Computed values

trigonal GeNiO6Te in P312, temperature: 300 by r2SCAN+U => r2SCAN+U BTE 4ph share of heat-carrying phonon scattering at T = 300 K 4.4 %, r2SCAN+U BTE phonon MFP at 50% thermal conductivity accumulation at 300 K 58.9 nm
TmNiSi2 in Cmcm by DFT-r2SCAN (remark: 4f moments left out) => magnetization M 0.00 μB per atom
hexagonal Sb2Te in P-3m1 by r2SCAN+D4 (remark: only rough, in a semimetal) => intermediate-to-maximum principal plasma frequency ratio 1
rhombohedral GeO3Sn in R-3 by TASK => TASK-calculated energy separation between the lowest direct gap and the fundamental gap 0.97 eV
tetragonal BiIn4Se3 (bismuth indium selenide) in I4/mmm by r2SCAN+rVV10 => formation energy from the elements -0.43 eV/atom
Ag2SnSe2S in Cmc21 by r2SCAN+rVV10 => magnetization M 0.00 μB per atom
monoclinic ZnTiNb2O8 (zinc titanium niobium oxide) in P2 by DFT-HSE06 => calculated energy gap 4.14 eV
1T-HfS2 by a model fitted to full electron-phonon transport (PBEsol, on bands fitted to HSE06's, with spin-orbit coupling) => peak p-type power factor (PF) 5.8 μW/(cm K²)
monoclinic Gd3BiO3 (gadolinium bismuth oxide) in C2/m by DFT-r2SCAN => bulk modulus B_0 98 GPa
orthorhombic Sc4NiGe8 (scandium nickel germanide) in Pmm2 by DFT-PBEsol => calculated energy gap 0.00 eV
Ho3GaTe2 in Immm by DFT-HSE06 (remark: 4f levels left out) => calculated energy gap 0.00 eV
AgInSiTe4 in I-4, temperature: 300, mass of: Ag, mass: 63.5 by Boltzmann equation in r2SCAN+rVV10, with Ag's mass set to 63.5 => average lattice thermal conductivity at 300 K (BTE, r2SCAN) with the atomic mass of one element changed 2.14 W/(m K), largest principal value of the r2SCAN BTE lattice thermal conductivity tensor at 300 K with the mass of one element artificially altered 2.65 W/(m K), lattice thermal conductivity along the least conductive direction at 300 K (BTE, r2SCAN, one element's atomic mass modified) 1.88 W/(m K), κ_lat anisotropy ratio (max/min) at 300 K from the r2SCAN phonon BTE with mass substitution on a single element 1.40, mean phonon thermal conductivity of the isotopically pure crystal at 300 K from the Boltzmann transport equation in r2SCAN, with the mass of one element altered 2.16 W/(m K), average frequency-normalised phonon broadening at 300 K from Boltzmann transport in r2SCAN with a modified mass for one element 1.74 %
CaAg10Al2 in Fmmm by DFT-PBEsol => electron-phonon resistivity at 300 K along the direction of highest conductivity 9.13 μΩ-cm, maximum-to-minimum directional resistivity ratio 1.12, phonon-limited electrical resistivity at 77 K from the Ziman formula 1.85 μΩ-cm, temperature coefficient of the phonon-limited resistivity at 300 K 0.352 % per K, electron momentum relaxation time at 300 K (Drude model) 17.3 fs, PBEsol plasma energy 5.44 eV
rhombohedral NaLuTe2 (sodium lutetium telluride) in R-3m by r2SCAN's bands fitted to HSE06's (with spin-orbit coupling) => band gap used in the calculation (HSE06 with spin-orbit coupling) 1.53 eV
monoclinic Sr3ZnIn intermetallic in P21/m, (0 0 1) face by DFT-r2SCAN => surface formation energy 0.35 J/m2
orthorhombic ScInS3 (scandium indium sulfide) in Fddd by r2SCAN+rVV10 => bulk modulus B_0 56 GPa
CuBe2GaS4 in I-42m by DFT-HSE06 => calculated minimum direct band gap 3.57 eV
cubic Mn3Pt12Ga intermetallic in Im-3m by DFT-r2SCAN => maximum magnetic moment on an individual atom 4.08 μB, magnetization 0.68 T, absolute value of the spin polarization at E_F 17 %, energy advantage of parallel spin alignment over the best alternative arrangement 22 meV per magnetic atom
AgAsO2 in C2 by TASK => TASK-calculated energy separation between the lowest direct gap and the fundamental gap 0.22 eV
HfW2O8 in P213 by DFT-HSE06 => calculated energy gap 5.52 eV
monoclinic Ga2Se2Te in Cc by G0W0 with spin-orbit coupling => calculated energy gap 1.53 eV
rhombohedral Fe7Co intermetallic in R-3m by Meep, on r2SCAN => extinction ratio of the wire grid at 193 nm 6.3 dB, pass-axis transmittance of the wire grid at 193 nm 21 %
monoclinic CdZn2Te3 (cadmium zinc telluride) in Cc by perturbation theory (r2SCAN) => high-frequency dielectric constant used as input to AMSET 7.8
Sr7W4O19 in C2/m by r2SCANh => high-frequency dielectric constant 4.06, min. optical phonon freq. (Γ point) -33 1/cm, max. Gamma-point phonon frequency (incl. LO/TO splitting) 906 1/cm
tetragonal Mn7SnN2 (manganese tin nitride) in P4/mmm by DFT-r2SCAN => G 66 GPa, Young's modulus of elasticity 162 GPa
monoclinic N2S3Y4 in C2/m by DFT-r2SCAN => formation energy from the elements -2.24 eV/atom
BaCuCl3 in P21/c, temperature: 900, bands: hse06, doping: 19 by r2SCAN's bands fitted to HSE06's (with spin-orbit coupling) => signed HSE06+SOC energy gap of the underlying bands (negative = overlap) 4.46 eV
MAB phase Mn2AlB2 in Cmmm by DFT-r2SCAN => TDDFT absorption depth at 30.4 nm 33.8 nm, TDDFT absorption depth at 58.4 nm 8.9 nm, TD-DFT reflectivity R at λ = 30.4 nm 0.51 %, TD-DFT reflectivity R at λ = 58.4 nm 23.0 %
tetragonal ZnV2O4 (zinc vanadium oxide) in I41/a by r2SCAN+U, with HSE06's ε∞ => max. Gamma-point phonon frequency (incl. LO/TO splitting) 721 1/cm, maximum refractive index n over all polarization directions 2.17
orthorhombic AgMg2AlS4 (silver magnesium aluminum sulfide) in Pmn21 by r2SCAN+rVV10 => mass density 2.97 g/cm³, signed distance to the hull of all other phases (positive above) 22 meV/atom, cohesive energy per atom 4.13 eV/atom
orthorhombic Ba2Mn2O5 (barium manganese oxide) in Cmcm by r2SCAN+U => maximum magnetic moment on an individual atom 3.07 μB, magnetization 0.00 T, energy advantage of parallel spin alignment over the best alternative arrangement -198 meV per magnetic atom
BaPt in P63/mmc by r2SCAN+rVV10 => mass density 9.24 g/cm³, signed distance to the hull of all other phases (positive above) -31 meV/atom, cohesive energy per atom 5.03 eV/atom, N(E_F) 0.24 per eV per atom